Computed values

- alpha-cristobalite SiO₂ (101) surface carrying 4.9 × 10¹⁴ single silanols/cm², band of the O-H stretch of OH bonded to Hf (the highest in wavenumber of 3 such; one mode per cell) at the reacting site before the step Hf-O-H* + GaMe3 → Hf-O-GaMe2* + CH4 (earlier: HfCl4 binds at O-H and loses Cl as HCl, then H2O replaces the grafted group's Cl with OH, releasing HCl (three times)), lateral cell size 1.6 nm²: rev-vdW-DF2 (remark: such values missed their lab check in r2SCAN+rVV10) harmonic wavenumber 3804 cm-1